trigonal Al4TeSeS2 [P3m1] / optB86b-vdW / E_f -0.73 eV atom⁻¹
monoclinic Ti2SiGe [C2/m] / r2SCAN / density of electronic states g(E) within roughly 0.2 eV on either side of the Fermi level 0.537 states/eV per atom / avg. Fermi velocity vF 3.813 10⁵ m/s